{"compound": "Zr2NbPd", "space_group": "P4/mmm, no. 123", "system": "(001) face, terminated by half a layer of Pd, with Zr beneath", "method": "r²SCAN", "mean of the two principal surface stresses (tension positive) [N/m]": 0.9}
{"compound": "LaMgAg", "space_group": "P-62m, no. 189", "system": "(10-10) face, La-terminated, with Ag beneath", "method": "r²SCAN", "mean of the two principal surface stresses (tension positive) [N/m]": 0.7}
{"compound": "cubic dititanium carbide", "system": "(100) face, Ti2C-terminated, with Ti2C beneath", "method": "r²SCAN", "mean of the two principal surface stresses (tension positive) [N/m]": 1.7}
{"compound": "Y3Co2", "space_group": "Pnnm, no. 58", "system": "(110) face, Y-terminated, with Y beneath", "method": "r²SCAN", "mean of the two principal surface stresses (tension positive) [N/m]": 1.1}
{"compound": "Ca2Pd2Ga", "space_group": "C2/c, no. 15", "system": "(11-1) face, Ga-terminated, with Ca beneath", "method": "r²SCAN", "mean of the two principal surface stresses (tension positive) [N/m]": 0.8}
{"compound": "GdZnSn2", "space_group": "P4/nmm, no. 129", "system": "(112) face, Sn-terminated, with Gd2Zn2Sn2 beneath", "method": "r²SCAN", "mean of the two principal surface stresses (tension positive) [N/m]": 1.1}
{"compound": "Rb2AgVS4", "space_group": "Fddd, no. 70", "system": "(001) face, Rb-terminated, with 2 S beneath", "method": "r²SCAN+rVV10", "mean of the two principal surface stresses (tension positive) [N/m]": 0.2}
{"compound": "B33 HfNi", "system": "(001) face, HfNi-terminated, with HfNi beneath", "method": "r²SCAN", "mean of the two principal surface stresses (tension positive) [N/m]": 1.7}
{"compound": "K4Ge(P2S6)2", "space_group": "C2/c", "system": "(001) surface, ending in KS over 2 S", "method": "r²SCAN+rVV10", "mean of the two principal surface stresses (tension positive) [N/m]": 0.0}
{"compound": "AgInSbS4", "space_group": "Imma, no. 74", "system": "(101) face, terminated by half a layer of Sb, with Ag beneath", "method": "r²SCAN", "mean of the two principal surface stresses (tension positive) [N/m]": 0.4}
{"compound": "Sn3Te2S", "space_group": "Immm, no. 71", "system": "(101) face, Sn-terminated, with Te beneath", "method": "r²SCAN+rVV10", "mean of the two principal surface stresses (tension positive) [N/m]": 0.0}
{"compound": "MgRhCuAu", "space_group": "Pmmm", "system": "(111) surface, ending in MgRhCuAu over MgRhCuAu", "method": "r²SCAN", "mean of the two principal surface stresses (tension positive) [N/m]": 1.7}